Simulation summary

Formula	Symmetry	System	Functional	Remark	Result
hexagonal LaHg₂	P6/mmm, No. 191	under biaxial strain of -1% in the (0001) plane	GGA-PBEsol	-	lowest zone-center optical phonon frequency (negative if imaginary) 47.09 cm^-1
rhombohedral ordered Cd₀.₅Zn₀.₅O	R3m, No. 160	ε_biax = +1% in the (112̄0) plane, all other strains zero	GGA-PBE	-	lowest zone-center optical phonon frequency (negative if imaginary) 63.62 cm^-1
trigonal ordered Ga₀.₅Al₀.₅P	P3m1, No. 156	at a pressure of 2 GPa	GFN1-xTB (tight binding)	-	lowest zone-center optical phonon frequency (negative if imaginary) 80.03 cm^-1
hexagonal HfTaFe₄	P6₃mc, No. 186	-	PET-OMat-S (machine-learned potential)	-	lowest zone-center optical phonon frequency (negative if imaginary) 64.50 cm^-1
trigonal ordered Ge₀.₇₅Si₀.₂₅	P3m1, No. 156	shear strain of +4.5% between the [0001] and [112̄0] directions	GFN1-xTB (tight binding)	-	lowest zone-center optical phonon frequency (negative if imaginary) 54.28 cm^-1
half-Heusler ScNiBi	F4̄3m, No. 216	under biaxial strain of -2.4% in the (001) plane	DFT-LDA	-	lowest zone-center optical phonon frequency (negative if imaginary) 188.0 cm^-1
pyrite-type iridium(IV) oxide	-	ε_biax = +2% in the (111) plane, all other strains zero	PET-OMat-S (machine-learned potential)	-	lowest zone-center optical phonon frequency (negative if imaginary) 173.5 cm^-1
cubic PaIr₃	Pm3̄m, No. 221	under biaxial strain of -1.2% in the (001) plane	r2SCAN meta-GGA	-	lowest zone-center optical phonon frequency (negative if imaginary) 127.1 cm^-1
trigonal NbSiC₂	P3m1, No. 156	-	SevenNet-0 (machine-learned potential)	-	lowest zone-center optical phonon frequency (negative if imaginary) 59.16 cm^-1
ScTlS2	P63/mmc	+2% biaxial strain in the (10-10) plane	GGA-PBEsol	-	lowest zone-center optical phonon frequency (negative if imaginary) 30.97 cm^-1; ⟨ε∞⟩ 9.232; directionally averaged long-wavelength refractive index 3.038
trigonal Co₁₀NiPd	P3m1, No. 156	-	PET-OMat-S (machine-learned potential)	-	lowest zone-center optical phonon frequency (negative if imaginary) 38.10 cm^-1
spinel zinc chromite	-	under biaxial strain of -2.4% in the (001) plane	GGA-PBEsol	not the ground state	lowest zone-center optical phonon frequency (negative if imaginary) 173.3 cm^-1
rhombohedral CdHgSeTe	R3m, No. 160	-	Stillinger-Weber (force field)	-	lowest zone-center optical phonon frequency (negative if imaginary) 52.10 cm^-1
cubic Mo₆AgPt	Pm3̄, No. 200	-	PET-OMAD-S (machine-learned potential)	-	lowest zone-center optical phonon frequency (negative if imaginary) 88.27 cm^-1
A-lanthanum sesquioxide	-	ε_[11̄00] = -1.5%, uniaxial	MACE-MPA-0 (machine-learned potential)	-	lowest zone-center optical phonon frequency (negative if imaginary) 90.08 cm^-1
CoC2N2S2	-	sheet, +6% uniaxial strain in its plane, at right angles to a shortest lattice vector	GGA-PBE	-	lowest zone-center optical phonon frequency (negative if imaginary) 61.45 cm^-1
L12 Fe₃Ga	Pm3̄m, No. 221	-	GGA-PBE	-	lowest zone-center optical phonon frequency (negative if imaginary) 183.9 cm^-1
SrPbBi4O8	Amm2	-	MACE-MPA-0 (machine-learned potential)	-	lowest zone-center optical phonon frequency (negative if imaginary) -66.01 cm^-1
wurtzite indium mononitride	P6₃mc, No. 186	shear strain of +3.6% between the [0001] and [11̄00] directions	DFT-LDA	-	lowest zone-center optical phonon frequency (negative if imaginary) 84.83 cm^-1
MoSi2-type Au₂Al	I4/mmm, No. 139	-	MACE-MPA-0 (machine-learned potential)	-	lowest zone-center optical phonon frequency (negative if imaginary) 84.34 cm^-1
wurtzite indium monophosphide	P6₃mc, No. 186	ε_[0001] = +4.5%, uniaxial	r2SCAN meta-GGA	-	lowest zone-center optical phonon frequency (negative if imaginary) 57.80 cm^-1
tetragonal trilithium arsenide	I4/mmm, No. 139	lattice fixed to that of Li₃Sb	optB88-vdW	-	lowest zone-center optical phonon frequency (negative if imaginary) 80.29 cm^-1
SnSi7	R3	-	DFT-LDA	-	lowest zone-center optical phonon frequency (negative if imaginary) 85.62 cm^-1
orthorhombic CoAl₇	Cmmm, No. 65	-	EAM (force field)	-	lowest zone-center optical phonon frequency (negative if imaginary) 116.7 cm^-1